Formula; Symmetry; Method; Remark; Highest phonon wavenumber at q = 0 (without LO–TO splitting) [cm⁻¹]
CrBeY₃S₇; P6₃, hexagonal; r2SCAN meta-GGA; without LO-TO splitting; 542